1. S vacancy near the interface of an amorphous HfO2 layer on a MoS2 monolayer, 1.5 Å into the monolayer MoS2 from interface 1, at a site bonded to 3 Mo: HSE06+D3(BJ) (remark: one site in one model; this method missed its lab check) vertical level above valence band of monolayer MoS2 (charge +1 to 0) 0.40 eV, relaxation energy after the vertical transition (charge +1 to 0) 0.21 eV, mass-weighted displacement ΔQ between the charge states (+1/0) 1.7 amu^½ Å